Compound, Space group, Method, Result
kyawthuite (bismuth antimonate), No. 15, r2SCANh, computed least direct gap 4.37 eV; computed band gap with spin-orbit coupling 4.11 eV; density 8.40 g/cm³; energy above competing phases -78 meV/atom
CaAu2F8, I4/m, DFT-HSE06, computed least direct gap 3.93 eV
CsPbAs, P63mc, DFT-HSE06, computed least direct gap 0.89 eV
Tl3ZnBr5, I4/mcm, DFT-HSE06, computed least direct gap 3.69 eV; computed band gap with spin-orbit coupling 3.36 eV
NaAlC₂N₄, No. 166, DFT-HSE06, computed least direct gap 5.46 eV; density 2.52 g/cm³; energy above competing phases 105 meV/atom
TlAuSe, Cmcm, DFT-HSE06, computed least direct gap 1.03 eV
BePO₃F, No. 17, DFT-HSE06, computed least direct gap 8.52 eV
Li₇N₂Cl, No. 166, DFT-HSE06, computed least direct gap 2.58 eV
CrNiLiF₆, No. 102, DFT-r2SCAN, computed least direct gap 2.81 eV
Zr₂IBr₃, No. 6, DFT-HSE06, computed least direct gap 0.99 eV
Cu₂Tl₂SiSe₄, No. 5, DFT-HSE06, computed least direct gap 1.21 eV
SnAg₂Te₃, No. 44, DFT-HSE06, computed least direct gap 0.07 eV; density 5.87 g/cm³; energy above competing phases -18 meV/atom
AlYCs₂F₆, No. 225, DFT-HSE06, computed least direct gap 4.58 eV
BeBF₅, No. 62, DFT-r2SCAN, computed least direct gap 9.74 eV
TlRb₃O₃, No. 2, DFT-PBE, computed least direct gap 1.47 eV
Na3BS3, C2/c, DFT-PBE, computed least direct gap 2.73 eV